DFT results

Calculations on NbTa2Si3C6 (P3m1) with MACE-MPA-0 (machine-learned potential) yield an average volume per atom of 12 A^3/atom. With HSE06, we obtain for Co2WTa3 (Fmm2) (-0.75% biaxial strain in the (001) plane) a theoretical band gap of 0.0 eV. Calculations on Ta2LuK3O8 (P-3m1) with r2SCAN+D3(BJ)-ATM (remark: doubtful) yield a hole conductivity effective mass (directional harmonic mean) of 4.237 m0. With r2SCAN, we obtain for P2O2Te (I4/mmm) an average volume per atom of 14 A^3/atom. With PBEsol+DMFT, we obtain for Nb3In (Pm-3n) (+0.5% biaxial strain in the (110) plane) a highest long-lived on-site d-electron moment in the paramagnetic (PM) phase of 0.213 Bohr magnetons, a largest equal-time local magnetic moment of any d shell of 1.758 Bohr magnetons and a quasi-particle mass in units of the bare band mass of 1.152. With r2SCAN+rVV10, we obtain for AlCoRu (Cmcm) (-0.8% biaxial strain in the (001) plane) an average volume per atom of 13 A^3/atom. Calculations on Al3Fe4 (I4/mmm) (+4.5% uniaxial strain along [001]) with PBEsol yield a frequency of the lowest Γ-point optical mode (negative values denote imaginary frequencies) of 118.3 cm^-1. With vdW-DF-cx, we obtain for CuIr2Mg3 (Cmmm) an electronic density of states near the Fermi level (within about 0.2 eV) of 0.241 states/eV per atom.